First-principles data

| formula | symmetry | system | theory | remark | E_surf [J/m2] |
|---|---|---|---|---|---|
| Bi2 O6 S1 | C2/c, No. 15 | (10-1) slab | DFT (r2SCAN) | - | 0.43 |
| Hg12 Mg3 S16 Ti1 | I-43m, No. 217 | (100) slab | r2SCAN+rVV10 | - | 0.41 |
| Ag2 Cu1 Sb1 Te4 | I-42m, No. 121 | (101) slab | r2SCAN+rVV10 | perhaps lowered by a distortion | 0.39 |
| Bi1 S6 Sc3 | P21/m, No. 11 | (100) slab | r2SCAN+rVV10 | - | 0.64 |
| BaMg11 | I41/amd | (210) surface | DFT (r2SCAN) | - | 0.74 |
| As2 Ca1 Cd2 | P-3m1, No. 164 | (10-12) slab | DFT (r2SCAN) | - | 0.65 |
| Cs1 Cu1 Se4 | P212121, No. 19 | (001) slab | r2SCAN+rVV10 | - | 0.23 |
| As12 Be8 P3 Sb1 Sn8 | C2, No. 5 | (110) slab | DFT (r2SCAN) | may be polar | 0.88 |